Calculated properties

[r2SCAN meta-GGA] ZnF3 (Pm-3m): interband ε2 (0.5 eV) = 25, interband ε2 (0.75 eV) = 14, interband ε2 (1 eV) = 4.5, interband ε2 (1.25 eV) = 3.3, interband ε2 (1.5 eV) = 3.8, interband ε2 (2 eV) = 1.9
[r²SCAN+rVV10 shifted to the HSE06 gap] At6GdLi3 (C2): onset of direct absorption at 1 per μm = 3.52 eV, computed onset above band gap = 0.23 eV, onset of direct absorption at 10 per μm = 4.36 eV, direct absorption at 589 nm = 0.00 per μm, efficiency of an ideal solar cell 0.5 μm thick by direct absorption = 1.1 %
[r2SCAN meta-GGA] SbTaTi (I4/mmm): field gradient Vzz (Ti) = -3.29 ×10²¹ V/m², field gradient's asymmetry (Ti) = 0.12, quadrupole coupling size (Ti) = 19.6 MHz, highest NQR line (Ti) = 4.20 MHz, field gradient Vzz (Ta) = -29.0 ×10²¹ V/m², field gradient's asymmetry (Ta) = 0.08
[r2SCAN meta-GGA] Fr3O8Os2 (R-3m): states at Fermi level with spin-orbit coupling = 0.66 per eV per atom
[r²SCAN shifted to the HSE06 gap] FrH4O5Sb (P-1): onset of direct absorption at 1 per μm = 5.62 eV, computed onset above band gap = 0.38 eV, onset of direct absorption at 10 per μm = 6.39 eV, direct absorption at 589 nm = 0.00 per μm, efficiency of an ideal solar cell 0.5 μm thick by direct absorption = 0.0 %
[r²SCAN+rVV10] KRb5Te3 (C2/c): formation energy = -1.2 eV per atom
[r2SCAN meta-GGA] CuGa3Hf3 (C2/m): resistivity times mean free path along worst axis = 22.8 ×10⁻¹⁶ Ω m²
[r²SCAN+rVV10] BaFMnSb (P4/nmm): electrons per atom (filled shells, Ba 5p) = 6.0, band centre from the valence band top (filled shells, Ba 5p) = -13.25 eV, electrons per atom (filled shells, Mn 3d) = 5.5, band centre from the valence band top (filled shells, Mn 3d) = -3.12 eV, electrons per atom (filled shells, Sb 5s) = 1.7, band centre from the valence band top (filled shells, Sb 5s) = -9.06 eV
[r2SCAN meta-GGA] Ga4IrPd3Sr2 (P-4m2): states at the Fermi level = 0.41 per eV per atom
[r2SCAN meta-GGA] PtAlGe (F-43m): absorption of a small sphere in water (400 to 700 nm) = 23 μm²/μm³, absorption of a small sphere in water (700 to 1350 nm) = 6.0 μm²/μm³
[r2SCAN meta-GGA] GdTbZn2As2O2 (P4mm): formation energy = -2.0 eV per atom
[r2SCAN meta-GGA] ordered Hf0.5Zr2.5In2 (P4/mmm): formation energy = -0.3 eV per atom